Computed values

With LDA, we obtain for an α-In2Se3-type monolayer of Ga2Se3 at the transition state of uniform reversal with its dipole opposite to the polar form's (the polar form is taken with its fourfold metal below and sixfold above, in an applied vertical field D/ε0, positive upward, atoms held fixed) (remark: not checked against measurements) a ΔE relative to the polar state at 2 V/nm of 74.48 meV per 5-atom cell.

With PBEsol, we obtain for an α-In2Se3-type monolayer of In2Se3 at the transition state of uniform reversal with its dipole like the polar form's (the polar form is taken with its fourfold metal below and sixfold above, in an applied vertical field D/ε0, positive upward, atoms held fixed) (remark: not checked against measurements) a ΔE relative to the polar state at 2 V/nm of 35.64 meV per 5-atom cell.